Task: estimate the r2SCAN with HSE06 band edges result for a film of Au3Cu on AlGaN2 (10-10) (remark: this method failed its lab check).
Answer: electron barrier 2.14 eV and hole barrier 2.05 eV

Task: estimate the a dielectric-dependent hybrid with spin–orbit coupling result for the BiInO3/BiScO3 heterojunction on a (001) BaSnO3 substrate.
Answer: hole barrier from the first layer into the second 0.113 eV, calculated first layer's gap 3.381 eV and calculated second layer's gap 3.422 eV

Q: What does r2SCAN+rVV10 give for BaSO4 (001) with a Sb (0001) overlayer?
A: The spacing is 2.53 Å.

Q: What does r2SCAN+rVV10 with HSE06 band edges give for P-3m1 La2O3(0001) on C2/c Bi2Se3O10(110)?
A: The valence offset (film less substrate) is 1.25 eV.

Task: estimate the r2SCAN+rVV10 with HSE06 band edges result for I4/mcm TlSe(100) on Cmme Pb2OClF(001).
Answer: valence offset (film less substrate) 1.53 eV and conduction offset (film less substrate) -1.28 eV

Task: estimate the r2SCAN+rVV10 result for a cubic LaTe (100)/tetragonal YSi2 (001) stack.
Answer: work of separation 1.31 J/m², shortest distance across 2.89 Å and contact potential -1.38 eV

Task: estimate the r2SCAN result for a film of ReB2 on AlGaN2 (0001).
Answer: interface energy 2.68 J/m²

Task: estimate the r2SCAN+rVV10 result for F-43m AlAs(110) on P-4m2 InGaAs2(100) [zincblende (110)], fit 3 (remark: this method missed its lab check).
Answer: valence offset (film less substrate) -0.71 eV and conduction offset (film less substrate) 0.73 eV